| crystal | symmetry | system | functional | remark | result |
|---|---|---|---|---|---|
| CoNi3Si8 | Pmmm | - | PBE | doubtful | density of states within about 0.4 eV of the Fermi level 0.191 states/eV per atom |
| Sn3Si4C5Ge2 | #8 | under 1.5 GPa pressure | r2SCAN | - | density of states within about 0.4 eV of the Fermi level 0.155 states/eV per atom |
| Sr2NbRuO6 | P4/mbm | - | LDA | - | density of states within about 0.4 eV of the Fermi level 0.325 states/eV per atom; spin polarisation near the Fermi level -19.64 %; largest spin moment on one atom 0.629 μB; energy relative to the I4/m order 33.14 meV/atom |
| ZrMoCS | #186 | P3m1 configuration, 100% heteroatomic pairs | PBE | - | density of states within about 0.4 eV of the Fermi level 0.494 states/eV per atom |
| AlGaNAs | #1 | - | PBEsol | - | density of states within about 0.4 eV of the Fermi level 0.158 states/eV per atom; energy relative to the Cm order with 67% unlike pairs -0.986 meV/atom |
| HfZr3Cu2 | P2/m | +1.5% shear strain between [001] and [010] | r2SCAN | - | density of states within about 0.4 eV of the Fermi level 0.613 states/eV per atom |
| Al7Ge2Si7 | #156 | - | PBEsol | - | density of states within about 0.4 eV of the Fermi level 0.297 states/eV per atom |
| Lu2Ni3Si5 | #72 | +2% strain along [010], no Poisson relaxation | PBE | - | density of states within about 0.4 eV of the Fermi level 0.284 states/eV per atom; energy relative to the unstrained cell 3.895 meV/atom; uniaxial stress, positive in tension 4.100 GPa |